Computed values

ZnCdSSe (space group R3m, rhombohedral) | DFT (PBEsol) | ΔE$_f$ -0.65 eV per atom
PbCdAs$_2$ (space group P-4m2, tetragonal) | SCAN (remark: doubtful: it includes the strain energy of another functional's geometry) | ΔE$_f$ -0.01 eV per atom
GaCuSe$_2$ (space group P3m1, trigonal) | DFT (PBEsol) | ΔE$_f$ -0.38 eV per atom [measured: GaCuSe2 (I-42d): formation enthalpy -316.6 kJ/mol, or -0.8203 eV/atom]
SnGe$_2$Si$_7$ (space group R3m, rhombohedral) | DFT (PBE) | ΔE$_f$ 0.07 eV per atom
TiSc$_2$GeO$_7$ (space group Cmc2$_1$, orthorhombic) | SevenNet-l3i5+D3(BJ) (machine-learned potential) | ΔE$_f$ -2.79 eV per atom
CuSb$_2$GaTe$_5$ (space group P3m1, trigonal) | rSCAN (remark: doubtful: it includes the strain energy of another functional's geometry) | ΔE$_f$ -0.08 eV per atom
HfSSe (space group P3m1, trigonal) | DFT (LDA) | ΔE$_f$ -1.52 eV per atom
zinc-blende SiGe (space group F-43m) | DFT (PBEsol) | ΔE$_f$ 0.02 eV per atom
TaHfO$_4$ (space group P4/mmm, tetragonal) | MS2 (remark: doubtful: it includes the strain energy of another functional's geometry) | ΔE$_f$ -3.01 eV per atom
Mo$_2$WZrSi$_4$ (space group Pmm2, orthorhombic) | DFT (r2SCAN) | ΔE$_f$ -0.18 eV per atom
HfVO4 (space group P21) | DFT (PBE) | ΔE$_f$ -2.89 eV per atom
Ta$_2$LiNaO$_6$ (space group R3, rhombohedral) | SevenNet-l3i5 (machine-learned potential) | ΔE$_f$ -2.65 eV per atom